DFT results

* Ba4Au3 (C2/m): DFT-PBEsol elastic-constant Debye temperature TD 110.1 K